Computed values

crystal  symmetry  case  functional  remark  result
Sc4WRu5  P4/mmm  (101) surface, 12.3 Å film  r2SCAN  -  work function 3.44 eV
BaNiGe2  R-3m  -  LDA  doubtful: it includes the strain energy of another functional's geometry  enthalpy of formation -0.53 eV per atom
SnGeO<sub>3</sub>  R-3, No. 148  two-dimensional structure, 1 layer  HSE06  -  ionization potential 6.21 eV
Fe<sub>4</sub>RhPd<sub>4</sub>  I4/mmm, No. 139  neutral Pd<sub>Fe</sub>, 27-atom cell, from the pure elements  r2SCAN  -  E<sub>f</sub> -0.24 eV
Ti2TaSn  P42/mmc  neutral Ti-on-Ta antisite, 32-atom cell  HISS  -  electronic density of states near the Fermi level (within about 0.4 eV) 0.987 states/eV per atom
BeZnSe<sub>2</sub>  Pmn2<sub>1</sub>, No. 31  (110) surface, 10.2 Å film  HLE17  -  ionization potential 6.47 eV
CaSr<sub>3</sub>Ni  Fmm2, No. 42  -  LDA  -  electronic density of states near the Fermi level (within about 0.4 eV) 0.593 states/eV per atom
Ti5ZnSb2  I4/mcm  (101) surface, 6.9 Å film  r2SCAN  -  mean NN distance 2.698 Å; z<sub>max</sub> − z<sub>min</sub> of the slab's atomic positions 5.656 Å; minimum atomic pair distance r<sub>min</sub> 2.535 Å
GdInO3  Pnma  (100) surface, 8.8 Å film  r2SCAN  -  ionization potential 5.92 eV
YAgS<sub>2</sub>  P-42<sub>1</sub>m, No. 113  -  r2SCAN  -  mean atomic volume 21.9 Å³ per atom
Ti<sub>2</sub>TaBi  P4/mmm, No. 123  (110) surface, 12.3 Å film  SCAN+rVV10  -  electronic density of states near the Fermi level (within about 0.2 eV) 0.836 states/eV per atom
TiNbZn4  F-43m  neutral Ti-on-Zn antisite, 24-atom cell  LDA  -  electronic density of states near the Fermi level (within about 0.4 eV) 0.959 states/eV per atom
W<sub>2</sub>Cr<sub>2</sub>CN<sub>3</sub>  P-6m2, No. 187  -  HSE06  -  elastic tensor component C<sub>33</sub> 903.3 GPa; elastic tensor component C<sub>44</sub> 181.8 GPa; Poisson's ratio (Hill) 0.243
Ti<sub>5</sub>MoBi<sub>2</sub>  I4/mmm, No. 139  Hf<sub>Ti</sub> (14-fold site), 1 in 20  r²SCAN+SOC  -  electronic density of states near the Fermi level (within about 0.4 eV) 0.859 states/eV per atom
Mn<sub>2</sub>Au<sub>3</sub>Al  P4mm, No. 99  (110) surface, 9.5 Å film  r2SCAN  -  electronic density of states near the Fermi level (within about 0.2 eV) 0.350 states/eV per atom; spin polarization around the Fermi energy -12.86 %; highest spin magnetic moment among all atomic sites 4.363 Bohr magnetons
Y3FeAg  P21/m  -  PBEsol  -  elastic Debye temperature θ<sub>D</sub> 192.4 K